## Ni6 Pr3 Si2 [#229]
DFT-r2SCAN results
incompressibility: 111 GPa